crystal & space group & system & method & remark & result & measured \\
\hline
iseite (Mo$_{3}$Mn$_{2}$O$_{8}$) & - & - & hybrid DFT (HSE06) & - & calculated smallest valence-to-conduction band separation at the same k-point 2.68 eV; density ρ 5.89 g/cm3 & density = 5.85 g/cm³ (X-ray lattice constants) \\
trigonal W18ReS35 & P3m1 & - & r²SCAN+rVV10 & - & density ρ 7.93 g/cm3; signed distance to the hull of all other phases (positive above) 84 meV per atom; atomisation energy per atom 5.75 eV per atom & - \\
Ir$_{2}$Y$_{2}$CaGeSi$_{2}$ & Cmcm & - & DFT (r2SCAN) & - & heat of formation -1.01 eV per atom & - \\
vanadium rhenium boride VRe$_{4}$B$_{3}$ & I4/mcm & (112) surface & DFT (PBEsol) & - & E$_{surf}$ 3.03 J/m2 & - \\
ThSb$_{3}$N & P2$_{1}$/m & - & r²SCAN+rVV10 & - & density ρ 7.58 g/cm3; signed distance to the hull of all other phases (positive above) 63 meV per atom; atomisation energy per atom 4.74 eV per atom; DOS at the Fermi level 0.19 per eV per atom & - \\
AlHfO3F & Pc & - & DFT (r2SCAN) & - & magnetic moment 0.00 Bohr magnetons per atom & - \\
zirconium ruthenium nitride Zr$_{5}$RuN$_{3}$ & P4/mmm & (110) surface & DFT (r2SCAN) & - & E$_{surf}$ 1.60 J/m2 & - \\
actinium gallium aluminum oxide Ac$_{2}$GaAlO$_{6}$ & Fm$\bar{3}$m & - & DFT (PBEsol) & - & heat of formation -3.07 eV per atom & - \\
Tl2Ta4O11 & R-3c & - & hybrid DFT (HSE06) & - & calculated smallest valence-to-conduction band separation at the same k-point 3.39 eV; calculated SOC-corrected band gap 3.13 eV; density ρ 10.11 g/cm3; signed distance to the hull of all other phases (positive above) 26 meV per atom & - \\
TlAgMgCdSe4 & I-4 & - & hybrid DFT (HSE06) & - & calculated smallest valence-to-conduction band separation at the same k-point 0.98 eV; calculated SOC-corrected band gap 0.89 eV & - \\
YB3O6 & Ibam & - & r²SCAN, harmonic & - & lowest zone-center optical phonon frequency from r2SCAN (imaginary modes shown as negative) 53 cm⁻¹; r2SCAN frequency of the highest-lying Γ phonon before the LO-TO correction 1418 cm⁻¹; r2SCAN minimum phonon frequency ω$_{min}$ over cell-doubling modes (< 0 if imaginary) -62 cm⁻¹; largest-magnitude imaginary frequency in the r2SCAN phonon spectrum (shown as negative, 0 if none) -62 cm⁻¹; phonon cutoff frequency from r2SCAN 1547 cm⁻¹ & - \\
monoclinic hafnium oxide & P2$_{1}$/c & - & G₀W₀@r²SCAN (with r²SCAN's spin-orbit coupling added) & - & calculated lowest direct energy gap at the G0W0 level including spin–orbit interaction 6.27 eV; calculated G₀W₀+SOC gap difference E$_{g}$(direct) − E$_{g}$(fundamental) 0.07 eV & - \\
Mg$_{3}$MnCo$_{4}$Ni intermetallic & Imma & (010) surface & RPBE & - & RPBE molecular adsorption energy of N$_{2}$ -0.47 eV & - \\
magnesium vanadium nitride Mg$_{2}$VN$_{3}$ & P$\bar{1}$ & - & DFT (r2SCAN) & - & magnetic moment 0.00 Bohr magnetons per atom & - \\
Dy$_{7}$O$_{9}$F$_{3}$ & R3 & - & DFT (r2SCAN) & 4f levels left out & calculated E$_{gap}$ 4.46 eV & - \\
Nb$_{4}$Mn$_{3}$Fe intermetallic & Im$\bar{3}$m & - & DFT (r2SCAN) & the magnetic order is undecided & largest local moment 1.65 Bohr magnetons; magnetization 0.10 T; absolute DOS spin polarization at E$_{F}$ 34 %; min(E$_{non}$-FM) − E$_{FM}$ 1 meV per magnetic atom & - \\
magnesium zinc titanium oxide MgZn$_{5}$Ti$_{12}$O$_{30}$ & P1 & - & DFT (r2SCAN) & - & heat of formation -2.95 eV per atom & - \\
Rb2Li2Cu2SeS2 & I-4m2 & - & rev-vdW-DF2 & - & density ρ 4.13 g/cm3; signed distance to the hull of all other phases (positive above) 104 meV per atom & - \\
Sn$_{2}$K$_{4}$GeSi & I$\bar{4}$ & - & DFT (r2SCAN) & - & magnetic moment 0.00 Bohr magnetons per atom & - \\
La$_{2}$Ca$_{3}$Si$_{4}$B$_{4}$O$_{20}$ & P$\bar{1}$ & - & hybrid DFT (HSE06) & - & calculated E$_{gap}$ 6.76 eV & - \\
potassium copper zirconium sulfide KCuZrS$_{3}$ & Cmcm & - & r²SCAN+rVV10 & - & bulk modulus K 47 GPa & - \\
Gd$_{2}$Si$_{2}$O$_{7}$ (gadolinium pyrosilicate) & Pnma & - & r²SCAN+U ΔSCF, scaled to measurement & - & estimated energy of the first Ce³⁺ 4f–5d absorption band 3.78 eV & - \\
Sb4Te3 & R-3m & (0001) surface & r²SCAN+D4 & - & vacuum work function 4.40 eV & - \\
Cd$_{15}$Na$_{2}$Si$_{8}$O$_{32}$ & P$\bar{1}$ & - & DFT (r2SCAN) & - & rigidity modulus 36 GPa; E 96 GPa & - \\